{"compound": "unmodified nickel (111)", "system": "ordered monolayer of the thiol C12H10S (R-SH → RS* + ½ H2, R = biphenyl-4-yl), molecular coverage 3.85 nm⁻², 2 per periodic cell", "method": "BEEF-vdW on rev-vdW-DF2 geometries", "remark": "this kind of calculation missed its lab check; such changes were mostly too negative", "ΔWF upon coating [eV]": -1.29}
{"compound": "clean AlN(101̄0) surface", "system": "ordered monolayer of the sulfonic acid C4H10O3S (R-SO3H → RSO3* + H*, R = butyl, H* on a surface anion), molecular coverage 2.59 nm⁻², 2 per periodic cell", "method": "rev-vdW-DF2", "remark": "this kind of calculation missed its lab check; such changes were mostly too negative", "work function shift ΔΦ on coating (vacuum-level step, excluding band bending) [eV]": -0.37}
{"compound": "bare Rh(111)", "system": "ordered monolayer of the thiol C6H5F9S (R-SH → RS* + ½ H2, R = 1H,1H,2H,2H-perfluorohexyl), 2.68 molecules per nm², 1 per cell", "method": "optB88-vdW on rev-vdW-DF2 geometries", "remark": "this kind of calculation missed its lab check; such changes were mostly too negative; noisy by about 0.05 eV", "ΔWF upon coating [eV]": -0.27}
{"compound": "clean anatase TiO₂(101) surface", "system": "ordered monolayer of the phosphonic acid C11H23O3P (R-PO(OH)2 → RPO3H* + H*, R = undec-10-enyl, H* on a surface anion), molecular coverage 2.58 nm⁻², 1 per periodic cell", "method": "rev-vdW-DF2", "remark": "this kind of calculation missed its lab check; such changes were mostly too negative", "work function shift ΔΦ on coating (vacuum-level step, excluding band bending) [eV]": -1.26}
{"compound": "clean rutile SnO₂(110)", "system": "ordered monolayer of the sulfonic acid C12H26O3S (R-SO3H → RSO3* + H*, R = dodecyl, H* on a surface anion), molecular coverage 2.33 nm⁻², 1 per periodic cell", "method": "r2SCAN+rVV10 on rev-vdW-DF2 geometries", "remark": "this kind of calculation missed its lab check; sensitive to the slab's thickness; such changes were mostly too negative", "work function shift ΔΦ on coating (vacuum-level step, excluding band bending) [eV]": -1.26}